{"compound": "monoclinic In2 Se5", "space_group": "C2/m", "system": "Se-site As (As(Se))", "method": "the study of a defect (r²SCAN+rVV10, against HSE06's band edges)", "defect formation energy E_f (EF at midgap, most favorable chemical potentials) [eV]": 0.17}
{"compound": "tetragonal Pd5 Sn1 Tb1", "space_group": "P4/mmm", "method": "r2SCAN", "bulk modulus [GPa]": 136}